DFT results

DD-r2SCAN predicts that Rh in an interstitial position (Rh(i)) in monoclinic HfO2 (net spin 1 μB at charge 0 and 0 μB at charge -1) (remark: one charge is never the lowest (negative U); a lower electronic state was found; the host also self-traps holes; such values missed their lab check) has an E_em^vert (h⁺ capture, initial q = -1) of 3.36 eV.